r²SCAN+rVV10 gives Cl6 Fr2 Rb1 Sc1 (Fm$\bar{3}$m, #225) a formation energy of -2.45 eV/atom. r2SCAN predicts that Al1 Ge2 La1 (P$\bar{3}$m1, #164) (remark: metallic, and in good metals electrons carry most of the heat) has an electronic thermal conductivity by Wiedemann Franz at 300 K of 7.2 W/(m K), a bulk over shear modulus of 2.51, a longitudinal sound speed of 4.41 km/s, a transverse sound speed of 2.25 km/s, a mean sound speed of 2.52 km/s, a Debye temperature of 264 K and a minimum lattice thermal conductivity of 0.61 W/(m K). r2SCAN predicts that Pt1 Sn3 Y1 (I4mm, #107) has a nearest neighbours (Pt–Sn) of 2.57 Å and a nearest neighbours (Y–Pt) of 3.32 Å. r2SCAN gives Na2MoO4 (Fddd) an energy above hull of 37 meV/atom, a cohesive energy of 4.94 eV/atom and a density of 3.27 g/cm³. When Na2MoO4 (Fd-3m) is measured, the density is 3.5 g/cm³.